Computed values

Co13Ga9 (C2/m, monoclinic)
functional: r2SCAN
plasma energy: 3.29 eV
Fermi-surface rms average of vF: 2.94 ×10⁵ m/s
ρ0λ product: 19.3 ×10⁻¹⁶ Ω m²
minimum unscreened plasma frequency: 3.02 eV
maximum plasma frequency: 3.62 eV
electrical resistivity times electron mean free path (ρ·λ) for transport along the best axis: 17.1 ×10⁻¹⁶ Ω m²

TiIrSn (F-43m)
functional: r2SCAN
Sn 5p orbital occupancy per atom: 2.9
DOS-weighted average of E − EF over occupied Sn 5p states: -2.99 eV

SrMg2Pt4Ge4 (I-42m)
functional: r2SCAN
real part ε1 of the complex permittivity for 633 nm light: 7.6
ε″(633 nm): 19

Sr2Pd4GeP3 (P-4m2, tetragonal)
functional: r2SCAN
Ge quadrupolar coupling magnitude: 64.3 MHz
position of the highest-frequency peak in the germanium NQR spectrum: 10.7 MHz